Calculated properties

crystal & symmetry & system & theory & remark & result \\
\hline
hydroxylated monoclinic ZrO2(-111), with 4.5 bridging OH per nm² & - & reaction O-H* + Ru(PhEt)(Et-chd) → O-Ru(PhEt)(Et-chd·H)* (Ru(PhEt)(Et-chd) = (1-ethyl-1,4-cyclohexadiene)(ethylbenzene)ruthenium), 1.33 nm² cell, gas at 10 Pa & transition-state theory on r²SCAN+rVV10 & this method missed its lab check on sticking probabilities; a lower path may exist; the product can fall back, so it assumes a further step that takes 1 s; with estimated vibrations & log10(r_net / s⁻¹) per site at 150 °C, competing reactions neglected -12.6; log10(r_net / s⁻¹) per site at 250 °C, competing reactions neglected -13.1; log10(r_net / s⁻¹) per site at 350 °C, competing reactions neglected -13.5; log10(r_net / s⁻¹) per site at 450 °C, competing reactions neglected -13.8 \\
GaAs(110)-supported Ru_3 cluster (bare support) & - & putative global minimum, including any reaction with the surface & rev-vdW-DF2 & the same calculation in r2SCAN+rVV10 missed its lab check; an atom lies within the surface; it reacts with the surface, and a lower structure may well be missing & −E_form per atom of the adsorbed cluster, relative to isolated adatoms (positive = stable) 1.10 eV; per-atom energy with the bulk metal as zero 1.30 eV; mean adsorption energy per atom relative to free atoms (positive = exothermic) 5.86 eV \\
Y_Mo in free-standing monolayer 2H-MoS2 & - & - & r²SCAN+rVV10 & not checked against measurements & formation enthalpy of the neutral defect with respect to hcp Y and bcc Mo 0.93 eV \\
elementary step P2* → 2 P* on Al3Sc(111) with mixed Al/Sc termination & - & - & RPBE//rev-vdW-DF2 & not checked against measurements & reaction energy E_rxn, non-interacting separate adsorbates -0.54 eV \\
H-covered Si0.5Ge0.5(001)-2×1, strained to the lattice of Si (−2.0%) & - & reaction SiCl2(g) + H* → SiHCl2* (insertion in a surface bond) at a surface Si atom, 2.36 nm² cell & transition-state theory on rev-vdW-DF2//r²SCAN+rVV10 & not checked against measurements; one random arrangement of the alloy & log10 of the rate constant in s⁻¹ from the adsorbed state at 800 °C 9.1; log10 of the rate constant in s⁻¹ from the adsorbed state at 1000 °C 9.6 \\
Pt (platinum) & Fm-3m, no. 225 & free-standing (110) nanofilm (thickness 1.8 nm), 13 atomic layers thick, [001] transport direction, T = 300 K & RPBE on rescaled PBEsol geometries & not checked against measurements & width-normalized ballistic conductance at ΔEF = -0.2 eV 37.8 G₀/nm; width-normalized ballistic conductance at ΔEF = -0.1 eV 40.6 G₀/nm; width-normalized ballistic conductance at ΔEF = +0.1 eV 31.6 G₀/nm; width-normalized ballistic conductance at ΔEF = +0.2 eV 25.7 G₀/nm \\
NMe3 adsorbed on amorphous HfO2 with 6.7 OH per nm² & - & undissociated, 0.84 molecules/nm² & HSE06-D3//r²SCAN+rVV10 & not checked against measurements; one small patch, and a learned potential made the glass & binding energy to the surface (negative if bound) -1.22 eV \\
O-vacancy defect in a-In-Ga-Zn-O of metal composition In:Ga:Zn = 1:1:4 (atomic) & - & sample #2 (156 atoms), Fermi level at the CBM, relative to ½O2 & r2SCAN & a learned potential made the glass; not checked against measurements; corrected for the glass's own relaxation & formation energy E^f[X^q] of the lowest-energy site, q = +2 1.86 eV \\
amorphous multicomponent oxide with In, Ga and Zn cations in a mole ratio of 2:1:2 & - & O atom (bonded to 1 In, 1 Ga and 2 Zn at 1.87 to 2.16 Å), sample 2, generated by quenching, no defect introduced & r²SCAN with semicore states & such values missed their lab check; a learned potential made the glass; the sign means little, as η is near 1 & C_Q (e²qQ/h) of ¹⁷O 2.54 MHz \\
diamond cubic silicon & - & substitutional O, most stable geometry for each charge state & HSE06 & - & relaxation volume for q = +1, EF at the VBM -4.6 Å3; trace of the relaxation volume tensor for q = +1, EF at the CBM -7.4 Å3; lower bound over defect orientations of the formation energy change per unit tensile biaxial strain in the (001) plane, charge +1, Fermi level at VBM -18 meV/%; maximum dE_f/dε over defect orientations for biaxial tensile strain in the (001) plane, q = +1, EF at the VBM 141 meV/%; rate of change of the formation energy with uniaxial-stress tensile strain along [110], q = +1, Fermi energy at the valence band edge, lowest value over orientations -14 meV/%; maximum strain derivative of the defect formation energy over orientations, uniaxial tension along [110], charge state +1, Fermi level at the VBM 127 meV/% \\
water-solvated [Ge(C6H6O7)(OH)2(H2O)] complex & - & trigonal bipyramidal, singlet, ligand bound by 1 alcohol O and 1 carboxyl O, protonated at carboxyl O ×2; ligand, in any protonation state: citrate & ωB97M-V/SMD//B3LYP-D4 with no outer waters & - & highest occupied orbital eigenvalue εH -10.330 eV; LUMO level (possibly a diffuse orbital) 0.498 eV; solvation free energy (continuum model) -205.0 kJ/mol; electric dipole moment 11.26 D \\
ScSi & Cmcm & randomly placed Sc atoms on Si sites, 6.2 per 100 lattice sites, or 12% of the Si sites, atoms at rest, averaged over directions & PBEsol + Kubo-Greenwood & not checked against measurements & electrical resistivity in the T → 0 limit 159 μΩ-cm; residual electrical resistivity normalized by defect concentration 25 μΩ cm per % of sites \\
third intermediate in the aqueous cleavage of the Si-N bond of SiF3-N(SiH3)2 (a cluster model of silicon nitride) by HF with acetic acid & - & 3 further explicit waters, etchant at 1 mol/L, its parts already together, associative path; at this point: adduct & ωB97M-V/SMD//B3LYP-D4 & - & WBI of the Si–N bond to the leaving group 0.41; IAO partial charge of the central Si 1.97 e; net atomic charge of the leaving N from IAO population analysis -1.10 e; bond order (Wiberg) of the new Si–O linkage 0.43 \\
Cu (copper) & Fm-3m, no. 225 & B-N interstitial pair, cell with 108 lattice sites, solute–solute distance 3.85 Å, 1 bridging host atom, B 6-fold and N 6-fold coordinated to Cu & RPBE on rescaled r²SCAN geometries & not checked against measurements; the lone B has another site of nearly the same energy & pair binding energy (positive when binding is favorable) 0.143 eV \\
splitting of a free MoCl2Br3 molecule into neutral MoCl2Br2 and Br fragments & - & - & PBE0-D3(BJ)//ωB97X-D3(BJ) & not checked against measurements & energy required to break the bond at T = 0 K 1.26 eV \\
gas-phase dissociative ionization e⁻ + Zr(tBu)Cl3 → ZrCl3⁺ + tBu + 2 e⁻ & - & - & PBE0-D3(BJ)//ωB97X-D3(BJ) & not checked against measurements & thermodynamic threshold energy at 0 K 10.35 eV \\
amorphous InGaZnO4 of low density (5.24 g/cm³) & - & Ga atom (with a share of the trapped electrons; neighbours O at 1.87, 1.88 and 1.92 Å; nearest metal Ga at 2.57 Å; 1.5 Å from the defect) at an O vacancy (charge 0; the missing O was bonded to 2 Ga and 2 Zn; nearest metals Ga at 1.5 Å, Ga at 1.6 Å, Zn at 2.5 Å, Zn at 3.3 Å and Zn at 3.6 Å) & r²SCAN ΔSCF & not checked against measurements; a learned potential made the glass & Ga 2p binding energy relative to the average for gallium in the defect-free film -0.48 eV \\
aqueous reaction HF + H4O4Si2 (SMILES O[Si]1(O)O[SiH2]O1) → SiF(OH)2(OSiH2OH) & - & undissociated species, c = 1 mol/L, pure H2O as implicit solvent only & ωB97M-V/C-PCM//B3LYP-D4 & checked against only a few measurements & ΔrG(25 °C) -117.9 kJ/mol \\
amorphous SiO2 surface with a Si-CH3 density of 4.1 nm⁻² & - & reaction Mo(CO)6 → MoC6O6(CH3)* (in which the surface's Si-C bond parts, with what it took from the surface in brackets), slab cell with a surface area of 1.45 nm² & r²SCAN+rVV10 & may include the release of crowding strain; one patch of a glass that a learned potential made; the slab may have a lower form & newly formed O-Si bond length in the product 1.66 Å; length of the new C-C bond in the product 1.49 Å \\
Al-terminated Al3Ti(110) with one Ti atom 1.3 Å below the surface replaced by Ni & - & - & rev-vdW-DF2 & - & vertical offset of Ni above the highest atoms of the clean substrate -1.53 Å; deviation of the nickel atom from the regular lattice position 0.28 Å; nearest Ni–Al separation 2.43 Å; net charge on nickel (Bader partitioning) -1.06 e; largest atomic displacement in the host lattice 0.10 Å \\
aqueous etch step in which OH⁻ breaks the Si-N bond of Si(OH)2-NH in silicon nitride modeled as the ring cluster Si(OH)2NH(SiH2NH)3 & - & 3 additional explicit H₂O, etchant at 1 mol L⁻¹, associative reaction path & ωB97M-V/SMD//B3LYP-D4 & this method missed its lab check & electronic energy of the product complex relative to the isolated reactants -104.6 kJ/mol \\
Ru(0001) with one fcc-bound H atom per top-layer Ru atom & - & C atom (in C9H24NO3Si, which has no bond to the surface; bonded to 3 H and C; one of 3 alike) of reacted (3-aminopropyl)triethoxysilane (turned into C9H24NO3Si (with H from the slab, with no bond to the surface)), at a coverage of 0.63/nm² & r²SCAN on r²SCAN+rVV10 geometries & other products may be lower & net Bader charge of the carbon atom in the ground state 0.00 e; range (max − min) of C 1s shifts over like atoms in the initial-state approximation 0.51 eV \\
Mg-doped 180° (010) domain wall (Mg on the Hf site) in the polar orthorhombic Pca2_1 phase of HfO2 & - & Pbca-like wall, tetragonal mode reversed, polar layers in registry, charge state -2, defect at (0, 0, 0) in the nonpolar parent cell, one defect per 53 Å² of wall, wall motion with O passing through the cation plane & r²SCAN on r²SCAN+rVV10 geometries & not checked against measurements & pristine-wall migration barrier for the same area of wall 0.856 eV \\
gas-phase dissociation MgH(OiPr) → MgH + OiPr & - & - & r²SCAN-D4//ωB97X-D3(BJ) & not checked against measurements & energy required to break the bond at T = 0 K 3.95 eV \\
splitting of a free RhOI2 molecule into neutral RhI2 and O fragments & - & - & PBE0-D3(BJ)//ωB97X-D3(BJ) & not checked against measurements; a ground state's spin is unsure & energy required to break the bond at T = 0 K 3.53 eV \\
AlH(N(CH3)3)(ads) → AlH(ads) + N(CH3)3(ads) on RhAl(110) (Al/Rh-terminated) & - & - & optB88-vdW//rev-vdW-DF2 & the same calculation in rev-vdW-DF2 missed its lab check; further bonds break past the saddle & forward activation barrier from the adsorbed reactant 1.14 eV \\
TiN(111), with a full layer of O in the places of the next N, and H on one O in three & - & O atom (bonded to Mo, and to Ti of the surface; accepting an H bond from O) of intact adsorbed MoOCl4, coverage 1.08 per nm² & r²SCAN+rVV10 & an idealized termination; a bond of the surface opens & d_O-Mo 1.87 Å; O–Ti bond length to the surface 1.91 Å; length of the hydrogen bond accepted from oxygen, measured between H and the acceptor 1.61 Å; height relative to the topmost heavy atom of the surface before adsorption 2.0 Å \\
one added water molecule (whole or as two hydroxyls) in amorphous In-Ga oxide (In:Ga = 1:1) & - & at a site beside a void where it rests at charge 0 as two hydroxyls, with O bonded to Ga at 1.87 Å, In at 2.08 Å, and O bonded to Ga at 2.03 Å, In at 2.17 Å, Fermi level at the conduction band minimum, against water vapour & r2SCAN & a learned potential made the glass; not checked against measurements, and a related check on crystals missed; without dispersion; one site in one model & formation energy of the defect in the 0 charge state -0.87 eV \\
WAl5 & P6322 & (10-10) surface, outer planes as cut: Al3W/Al3W/Al4/AlW at depths of 0.0/1.4/2.8/4.2 Å & r²SCAN+rVV10//rev-vdW-DF2 & not checked against measurements & surface energy (at mid-range chemical potentials) 2.32 J/m2 \\
sigma-3 [1-10] tilt boundary joining the (11-1) plane of one bcc Ta grain to the (-1-15) plane of the other & - & - & PBEsol with spin–orbit coupling + Landauer transport & the same calculation in r2SCAN missed its lab check & resistance–area product (RA) 0.470 fΩ m²; average electron reflection coefficient, incident from the (11-1) grain 44.7 %; average electron reflection coefficient, incident from the (-1-15) grain 46.3 %; Landauer conductance per unit area 0.9685 ×10¹⁵ S/m² \\
InP (space group F-43m) doped with 6.1×10²⁰ cm⁻³ Bi occupying 3.12% of the P sublattice & - & neutral dopant repeated periodically, cell clamped at the dopant-free r2SCAN+rVV10 lattice, SO coupling ignored & LAK on r²SCAN geometries & not checked against measurements & number of itinerant carriers in the host bands per dopant 0.00 \\
the gas-phase reaction SnCl4(NCMe) → SnCl4 + MeCN & - & NCMe: acetonitrile & CCSD(T)//PBE0-D3(BJ) & not checked against measurements & BDE at 298 K 22.4 kJ/mol \\